Computed values

Q: What does r²SCAN+D4 give for rhombohedral PTe$_{2}$Zr$_{2}$ in R$\bar{3}$m, rhombohedral?
A: The density is 6.12 g/cm³, the energy above competing phases is -22 meV/atom and the states at Fermi level is 0.33 per eV per atom.

Task: estimate the r²SCAN result for cubic Al$_{6}$GeW in Pm$\bar{3}$, cubic.
Answer: density 5.57 g/cm³, energy above competing phases 50 meV/atom, cohesive energy 4.26 eV/atom and states at Fermi level 0.31 per eV per atom

Task: estimate the r²SCAN+rVV10 result for tetragonal La$_{4}$OZn$_{2}$ in I4/mmm, tetragonal.
Answer: density 6.27 g/cm³, energy above competing phases 43 meV/atom, cohesive energy 4.35 eV/atom and states at Fermi level 0.42 per eV per atom

Task: estimate the r²SCAN+U result for monoclinic F$_{24}$HgMn$_{15}$O$_{4}$ in Cm, monoclinic.
Answer: density 4.76 g/cm³

Task: estimate the r²SCAN+rVV10 result for AgIn2AlSb2Te2 in P-4m2.
Answer: density 5.49 g/cm³, energy above competing phases 37 meV/atom and cohesive energy 3.11 eV/atom

Q: What does r²SCAN give for orthorhombic plumbic oxide in Pnma, orthorhombic?
A: The density is 9.93 g/cm³, the energy above competing phases is 65 meV/atom, the cohesive energy is 3.73 eV/atom and the states at Fermi level is 0.02 per eV per atom.
Experimentally, PbO2 (P42/mnm) has a cohesive energy of 970.7 kJ/mol (standard enthalpy of atomisation at 298 K). Experimentally, PbO2 (tetragonal, P42/mnm) has a density of 9375 kg/m³ (293 K).

Q: What does r²SCAN give for Os2B3 in P63/mmc?
A: The density is 14.35 g/cm³, the energy above competing phases is -9 meV/atom, the cohesive energy is 7.24 eV/atom and the states at Fermi level is 0.16 per eV per atom.
In the lab, Os2B3 (P63/mmc) shows a density of 14.48 g/cm³ (hexagonal, theoretical density).

Q: What does r²SCAN+U+rVV10 give for orthorhombic yttrium orthoscandate in Pnma, orthorhombic?
A: The density is 4.97 g/cm³.
In the lab, it shows a density of 4.931 g/cm³ (perovskite, from unit-cell volume).

Task: estimate the r²SCAN+rVV10 result for Sr3Hf2O7 in Ccce.
Answer: density 7.02 g/cm³, energy above competing phases 14 meV/atom and cohesive energy 6.85 eV/atom

Task: estimate the r²SCAN result for tetragonal B$_{2}$C$_{2}$Mg in I4/mcm, tetragonal.
Answer: density 2.55 g/cm³, energy above competing phases 150 meV/atom and cohesive energy 5.94 eV/atom

Q: What does r²SCAN+rVV10 give for cubic CuHf$_{2}$S$_{4}$ in Fd$\bar{3}$m, cubic?
A: The density is 6.71 g/cm³, the energy above competing phases is 25 meV/atom, the cohesive energy is 5.78 eV/atom and the states at Fermi level is 0.34 per eV per atom.

Task: estimate the r²SCAN+rVV10 result for monoclinic FeRh$_{2}$Se$_{4}$ in C2/m, monoclinic.
Answer: density 7.31 g/cm³, energy above competing phases 41 meV/atom, cohesive energy 4.35 eV/atom and states at Fermi level 0.05 per eV per atom

Q: What does r²SCAN give for TaCoNi2 in Amm2?
A: The density is 12.49 g/cm³, the energy above competing phases is 12 meV/atom, the cohesive energy is 5.75 eV/atom and the states at Fermi level is 0.24 per eV per atom.

Task: estimate the r²SCAN result for orthorhombic CaO$_{5}$Sn$_{2}$ in Cmcm, orthorhombic.
Answer: density 5.20 g/cm³, energy above competing phases 96 meV/atom and cohesive energy 4.99 eV/atom

Task: estimate the r²SCAN result for triclinic Ag$_{2}$HgSe$_{3}$SnTe in P1, triclinic.
Answer: density 6.31 g/cm³, energy above competing phases 7 meV/atom and cohesive energy 2.68 eV/atom

Q: What does r²SCAN give for tetragonal MgPr$_{3}$ in I4/mmm, tetragonal?
A: The density is 5.71 g/cm³, the energy above competing phases is 37 meV/atom and the states at Fermi level is 1.13 per eV per atom.

Task: estimate the r²SCAN+rVV10 result for Tb2SnS5 in Pbam.
Answer: density 5.99 g/cm³ and energy above competing phases -5 meV/atom
Experiment gives Tb2SnS5 (Pbam) a density of 6.002 g/cm³ (orthorhombic, from X-ray cell).

Q: What does r²SCAN give for rhombohedral GaSe$_{8}$Zr$_{4}$ in R$\bar{3}$m, rhombohedral?
A: The density is 5.05 g/cm³, the energy above competing phases is 37 meV/atom, the cohesive energy is 4.95 eV/atom and the states at Fermi level is 0.36 per eV per atom.

Q: What does r²SCAN+rVV10 give for KSnSb in P63mc?
A: The density is 4.31 g/cm³, the energy above competing phases is -38 meV/atom and the cohesive energy is 2.82 eV/atom.

Q: What does r²SCAN give for orthorhombic Ge$_{4}$Pt in Ccce, orthorhombic?
A: The density is 9.07 g/cm³, the energy above competing phases is 161 meV/atom, the cohesive energy is 4.27 eV/atom and the states at Fermi level is 0.16 per eV per atom.

Q: What does r²SCAN+rVV10 give for triclinic (NH$_{4}$)$_{2}$C$_{4}$O$_{6}$N$_{8}$·2H$_{2}$O in P$\bar{1}$, triclinic?
A: The density is 1.78 g/cm³, the energy above competing phases is 390 meV/atom and the cohesive energy is 4.17 eV/atom.

Q: What does r²SCAN+rVV10 give for tetragonal AuLa$_{5}$Te$_{4}$ in I4/m, tetragonal?
A: The density is 7.04 g/cm³, the energy above competing phases is 8 meV/atom, the cohesive energy is 5.14 eV/atom and the states at Fermi level is 0.41 per eV per atom.

Task: estimate the r²SCAN result for Cu4Hg8PdGa3S16 in I-4.
Answer: density 6.33 g/cm³, energy above competing phases 56 meV/atom and cohesive energy 2.85 eV/atom

Q: What does r²SCAN give for hexagonal aluminium in P6$_{3}$/mmc, hexagonal?
A: The density is 2.56 g/cm³, the cohesive energy is 3.39 eV/atom and the states at Fermi level is 0.391 per eV per atom.
As measured, Al (fcc, Fm-3m) has a cohesive energy of 324 kJ/mol (0 K). As measured, Al (phase not stated) has a density of 2.7 g/cm³ (4.2 K, 99.7% purity).

Q: What does r²SCAN give for monoclinic MnO$_{32}$Y$_{15}$ in Cm, monoclinic?
A: The density is 5.18 g/cm³, the energy above competing phases is 57 meV/atom and the cohesive energy is 6.36 eV/atom.

Q: What does r²SCAN give for monoclinic As$_{3}$Be$_{2}$PSi$_{2}$ in C2, monoclinic?
A: The density is 3.73 g/cm³, the energy above competing phases is 4 meV/atom and the cohesive energy is 3.94 eV/atom.

Q: What does r²SCAN+rVV10 give for rhombohedral Ni$_{2}$ScSn$_{2}$Zr in R3m, rhombohedral?
A: The density is 7.16 g/cm³, the energy above competing phases is 16 meV/atom, the cohesive energy is 5.20 eV/atom and the states at Fermi level is 0.59 per eV per atom.

Q: What does r²SCAN give for monoclinic tetraboron carbide in Cm, monoclinic?
A: The density is 2.54 g/cm³, the energy above competing phases is -42 meV/atom and the cohesive energy is 6.60 eV/atom.
In the lab, B4C (R-3m) shows a density of 2.52 g/cm³ (pore-free) and a cohesive energy of 3020 kJ/mol, or 6.26 eV per atom.

Task: estimate the r²SCAN result for orthorhombic Cs$_{2}$LiPSe$_{4}$ in Fddd, orthorhombic.
Answer: density 3.74 g/cm³, energy above competing phases 5 meV/atom and cohesive energy 3.09 eV/atom

Task: estimate the r²SCAN result for tetragonal distrontium stannate in P4$_{2}$/ncm, tetragonal.
Answer: density 5.70 g/cm³, energy above competing phases -11 meV/atom and cohesive energy 5.22 eV/atom

Task: estimate the r²SCAN+D4 result for rhombohedral germanium(II) telluride.
Answer: density 5.94 g/cm³ and energy above competing phases 20 meV/atom
When it is measured, the density is 6.2 g/cm³ (approximate).

Q: What does r²SCAN give for orthorhombic La$_{3}$Pt$_{4}$Zn$_{4}$ in Immm, orthorhombic?
A: The density is 10.79 g/cm³, the energy above competing phases is -20 meV/atom, the cohesive energy is 4.64 eV/atom and the states at Fermi level is 0.49 per eV per atom.